Computed values

triclinic Y₄Zr₃O₁₂ (P1̄), substitutional phosphorus impurity at the oxygen site (site 1 of 6), 1 out of 24 by revPBE0 → calculated gap between filled and empty levels 2.478 eV, net spin moment of the cell 1 μB, largest spin moment on one atom 0.445 μB
tetragonal KFeFCl₂ (P4/mmm), substitutional bromine impurity at the fluorine site, 1 out of 6 by PBE0 → calculated gap between filled and empty levels 4.534 eV, net spin moment of the cell 0.000 μB, largest spin moment on one atom 3.554 μB
RuGaF6 (R-3), neutral Li interstitial, 32-atom cell by HSE06 hybrid DFT → calculated gap between filled and empty levels 0.050 eV, net spin moment of the cell 3 μB, largest spin moment on one atom 0.618 μB
tetragonal CsKPdH₄ (I4̄m2), substitutional strontium impurity at the cesium site, 1 out of 4 by r²SCAN0 → calculated gap between filled and empty levels 0.000 eV
tetragonal perovskite PbTiO₃, substitutional gallium impurity at the lead site, 25% Ga doping by HSE06 hybrid DFT → calculated gap between filled and empty levels 1.347 eV, net spin moment of the cell 1 μB, largest spin moment on one atom 0.409 μB
orthorhombic Sr₄RuGaO₈ (Cmmm), neutral oxygen monovacancy (next to 1 Ru), simulation box of 28 atoms by HSE12s (remark: not the ground state) → calculated gap between filled and empty levels 1.470 eV, net spin moment of the cell 6 μB, largest spin moment on one atom 2.219 μB
CaCoAsO4F (C2/c), neutral Ca vacancy, 32-atom cell by GGA-PBEsol → calculated gap between filled and empty levels 0.021 eV
orthorhombic In₃Ga₂As₂Sb₃ (Imm2), neutral arsenic monovacancy (next to 4 Ga), simulation box of 30 atoms by rev-vdW-DF2 → calculated gap between filled and empty levels 0.000 eV
trigonal Hf₄S₅Se₃ (P3m1), neutral sulfur monovacancy (site 1 of 5), simulation box of 36 atoms by rVV10 → calculated gap between filled and empty levels 0.000 eV
rhombohedral Sb₄Te₂S (R3̄m) by HSE06+D3(BJ) → calculated gap between filled and empty levels 0.098 eV
In4NP3 (Amm2), O substituting for N, 1 in 4 by DFT-LDA → calculated gap between filled and empty levels 0.000 eV
rock-salt SnSe, substitutional thallium impurity at the tin site, 1 out of 16 by GGA-PBEsol → calculated gap between filled and empty levels 0.000 eV
monoclinic Hg₃Zn₂Se₅ (Cm), substitutional cadmium impurity at the mercury site (site 2 of 3), 1 out of 9 by optB86b-vdW → calculated gap between filled and empty levels 0.000 eV
triclinic GaAl₂N₂P (P1), substitutional scandium impurity at the aluminum site (site 3 of 4), 1 out of 8 by GGA-PBEsol → calculated gap between filled and empty levels 0.101 eV
zinc-blende InAs (F4̄3m), substitutional zirconium impurity at the indium site, 1 out of 27 by GGA-PBEsol → calculated gap between filled and empty levels 0.000 eV
Cs3SbTe3 (R3m), Pb substituting for Sb, 1 in 4 by PBE0 → calculated gap between filled and empty levels 1.470 eV, net spin moment of the cell 1 μB, largest spin moment on one atom 0.156 μB
triclinic In₅AlAs₂Sb₄ (P1), substitutional tellurium impurity at the antimony site (site 2 of 4), 1 out of 12 by HSE06 hybrid DFT → calculated gap between filled and empty levels 0.000 eV
rhombohedral Cs₃TeO₃F₃ (R3), substitutional nitrogen impurity at the oxygen site, 1 out of 9 by r2SCAN meta-GGA → calculated gap between filled and empty levels 1.314 eV
monoclinic In₄AlP₂As₃ (Cm), substitutional mercury impurity at the indium site (site 2 of 4), 1 out of 12 by GGA-PBEsol → calculated gap between filled and empty levels 0.000 eV
monoclinic BaSi₂TeO₈ (C2/m), substitutional bismuth impurity at the silicon site, 1 out of 6 by GGA-PBEsol → calculated gap between filled and empty levels 0.644 eV
tetragonal HgGeSb₂ (I4̄2d), substitutional aluminum impurity at the germanium site, 1 out of 10 by BLYP → calculated gap between filled and empty levels 0.000 eV
tetragonal GdSF (P4/nmm), substitutional arsenic impurity at the sulfur site, 1 out of 8 by r2SCAN meta-GGA → calculated gap between filled and empty levels 0.387 eV
CuPN2 (I-42d), Ir substituting for Cu, 1 in 10 by HSE06 hybrid DFT → calculated gap between filled and empty levels 1.767 eV
Zr6O11 (Pmm2) by CAM-B3LYP → calculated gap between filled and empty levels 3.871 eV
cubic HgTe (F4̄3m), substitutional scandium impurity at the mercury site, 1 out of 16 by N12 → calculated gap between filled and empty levels 0.000 eV
monoclinic Sb₂AsS₂ (C2/m), substitutional platinum impurity at the antimony site (3-fold site), 1 out of 12 by r²SCAN+D3(BJ) → calculated gap between filled and empty levels 0.000 eV
orthorhombic CuInSiO₄ (Imma), substitutional bismuth impurity at the silicon site, 1 out of 6 by GGA-PBEsol → calculated gap between filled and empty levels 0.000 eV
KCr5Se8 (C2/m) by TASK → calculated gap between filled and empty levels 0.097 eV
rhombohedral Ga₇AlAsSb₇ (R3m), neutral aluminum antisite on the antimony site (site 7 of 7), simulation box of 48 atoms by DFT-LDA (remark: doubtful: the moment doesn't fit the electron count, so bands are partly filled on this k-mesh) → calculated gap between filled and empty levels 0.000 eV
monoclinic Ga₄Al₂P₃As₃ (Pm), substitutional lead impurity at the aluminum site (next to 2 As and 2 P), 1 out of 4 by DFT-LDA → calculated gap between filled and empty levels 0.000 eV
Ge5Si9C2 (Pm) by HSE06 hybrid DFT → calculated gap between filled and empty levels 0.130 eV
orthorhombic BeSiN2 (Pna21), Co substituting for Be, 1 in 8 by DFT-LDA → calculated gap between filled and empty levels 0.679 eV